| compound | space group | system | method | remark | result |
|---|---|---|---|---|---|
| monoclinic hafnium(IV) oxide | P21/c | silver in an interstitial position (Ag_{i}), overall spin moment 0 μB when the defect charge is +3, 1 μB when it is +2 | DD-r2SCAN | - | mass-weighted displacement ΔQ between the charge states (+3/+2) 2.06 amu^½ Å; largest displacement of an atom between the charge states (+3/+2) 0.12 Å |
| wurtzite gallium mononitride | - | platinum in an interstitial position (Pt_{i}), overall spin moment 0 μB when the defect charge is +2, 1 μB when it is +1 | r2SCAN | - | mass-weighted displacement ΔQ between the charge states (+2/+1) 9.59 amu^½ Å; largest displacement of an atom between the charge states (+2/+1) 0.50 Å |
| 4H-carborundum | - | pair made of substitutional fluorine on the carbon site and a vacant silicon site (F_{C}–Va_{Si}), hk configuration, C(h) and Si(k) sites, total magnetic moment 1 μ_B for q = 0 and 0 μ_B for q = -1 | HISS | - | mass-weighted displacement ΔQ between the charge states (0/-1) 0.81 amu^½ Å; largest displacement of an atom between the charge states (0/-1) 0.08 Å |
| β-trisilicon tetranitride | - | platinum in an interstitial position (Pt_{i}), overall spin moment 1 μB when the defect charge is -1, 0 μB when it is -2 | DD-r2SCAN | one charge is never the lowest (negative U) | mass-weighted displacement ΔQ between the charge states (-1/-2) 1.46 amu^½ Å; largest displacement of an atom between the charge states (-1/-2) 0.11 Å |
| diamond cubic elemental silicon | Fd-3m | cobalt at a substitutional site (Co_{Si}), overall spin moment 1 μB when the defect charge is 0, 2 μB when it is -1 | HISS | may be a broken-symmetry spin state | mass-weighted displacement ΔQ between the charge states (0/-1) 1.27 amu^½ Å; largest displacement of an atom between the charge states (0/-1) 0.07 Å |